Simulation summary

- Zr2NbPd9 (space group P4/mmm): DFT-r2SCAN per-atom electron population of the occupied Zr(4d) states 2.8, barycentre of the filled part of the Zr 4d band referenced to the Fermi energy -4.00 eV, per-atom electron population of the occupied Nb(4d) states 4.0, barycentre of the filled part of the Nb 4d band referenced to the Fermi energy -3.27 eV, per-atom electron population of the occupied Pd(4d) states 9.2, barycentre of the filled part of the Pd 4d band referenced to the Fermi energy -4.07 eV
- TcTlLiCl6 (space group P-31c, #163): r2SCAN+rVV10 shifted to the HSE06 gap RI at 589 nm (polarization ⊥ c) 2.13, nc(589 nm) 2.20
- Mg5La4Sr (space group P4/mmm, #123): DFT-r2SCAN atomic volume 32.6 Å^3/atom
- Zn2NiMg2 (space group Ibam, #72): DFT-r2SCAN Ni quadrupolar coupling magnitude 16.8 MHz, maximum nickel nuclear quadrupole resonance (NQR) frequency 8.52 MHz, principal component of the electric field gradient at the zinc site -3.37 ×10²¹ V/m², asymmetry parameter η of the Zn EFG tensor 0.10, Zn quadrupolar coupling magnitude 9.95 MHz, maximum zinc nuclear quadrupole resonance (NQR) frequency 2.98 MHz